Computed values

At the DFT (r2SCAN) level, Zr15GeO32 in P1 shows a volume per atom of 11.7 Å^3/atom. According to DFT (r2SCAN), Ta2Ag in C2/m has a volume per atom of 17.9 Å^3/atom. According to DFT (r2SCAN), Cr2Pa2O11 in R-3m has a volume per atom of 19.4 Å^3/atom. According to DFT (PBEsol), HfSc8B12N2F in R3m, #160 has a volume per atom of 10.4 Å^3/atom.